Computed values

Within PBEsol, antiperovskite Ni3ZnC is found to have a bulk modulus B of 221 GPa.
Within r2SCAN+rVV10, for one domain at 0 K, ordered MgTe0.75S0.25 in Pmm2 is found to have an absolute c-axis piezoelectric strain coefficient d_33 of 0.5 pC/N.
Ag1 Hg1 Sc2 in Fm-3m was studied in r2SCAN, where its E_f equals -0.40 eV/atom.
Ba3Y4O9 in R3 was studied in HSE06, where its E_f equals -3.29 eV/atom.
Al1 In2 P3 in I-4m2 was studied in Boltzmann equation in the hybrid HSE06, where its relative coherence contribution to the lattice thermal conductivity at 300 K (BTE, HSE06) equals 0.25 %, its ratio of maximum to minimum directional lattice thermal conductivity at 300 K from the Boltzmann transport equation with HSE06 equals 1.42, its κ_L along the lowest-κ direction at 300 K (HSE06, BTE) equals 28.60 W m⁻¹ K⁻¹, its HSE06 mean relative line width of the phonon modes at 300 K from the Peierls-Boltzmann equation equals 0.46 % and its orientation-averaged phonon thermal conductivity at 300 K calculated with the HSE06 hybrid functional equals 36.5 W m⁻¹ K⁻¹.
Within perturbation theory (r2SCAN), Ag1 In5 Te8 in P-42m is found to have an optical dielectric constant (AMSET input) of 9.4.
Mg2ZnO3 in P-3m1 was studied in Meep, on r2SCAN with the gap of HSE06, where its flat-lens zone efficiency at λ = 633 nm equals 16.8 %.
The (0001) surface of Dy4 P3 in R-3m was studied in r2SCAN, where its vacuum work function equals 3.99 eV.